Computed values

parallel bilayer of GaSe-type InTe sliding from AbbA BccB to AbbA CaaC stacking, sites labeled bottom to top, uppercase for anions and lowercase for cations
functional: DFT-LDA
remark: not checked against measurements
FK-model line energy of a shear stacking boundary: 0.743 eV/nm
tensile domain-wall energy per unit length in the FK model: 1.231 eV/nm
Frenkel–Kontorova width of a tensile-type domain wall: 4.95 nm

two WSSe layers sliding from AbA BcB to AbA CaC stacking, the top one Se-W-S and the bottom one S-W-Se from below, biaxially strained by -2%, stacking written from the bottom layer up, anion sites capitalized
functional: DFT-LDA
remark: not checked against measurements
FK-model line energy of a shear stacking boundary: 1.048 eV/nm
tensile domain-wall energy per unit length in the FK model: 1.638 eV/nm
Frenkel–Kontorova width of a tensile-type domain wall: 7.13 nm

two parallel MoGe2N4 layers sliding from AbBcBbA BcCaCcB to AbBcBbA CaAbAaC registry, sites labeled bottom to top, uppercase for anions and lowercase for cations
functional: rev-vdW-DF2
remark: not checked against measurements
FK-model line energy of a shear stacking boundary: 1.501 eV/nm
tensile domain-wall energy per unit length in the FK model: 2.564 eV/nm
Frenkel–Kontorova width of a tensile-type domain wall: 10.78 nm

two parallel MoSi2N4 layers sliding from AbBcBbA BcCaCcB to AbBcBbA CaAbAaC registry, out-of-plane pressure of 8 GPa, stacking labeled bottom to top, anions in uppercase
functional: optB86b-vdW
remark: not checked against measurements
FK-model line energy of a shear stacking boundary: 2.733 eV/nm
tensile domain-wall energy per unit length in the FK model: 4.582 eV/nm
Frenkel–Kontorova width of a tensile-type domain wall: 6.71 nm

a bilayer of HfSSe (Se-Hf-S from the bottom) on HfSSe (S-Hf-Se from the bottom) sliding from AbC AcB to AbC BaC stacking, sites lettered from the bottom, anions in capitals
functional: optB86b-vdW
remark: not checked against measurements; sensitive to the choice of valence shells
FK-model line energy of a shear stacking boundary: 0.671 eV/nm
tensile domain-wall energy per unit length in the FK model: 1.056 eV/nm
Frenkel–Kontorova width of a tensile-type domain wall: 6.92 nm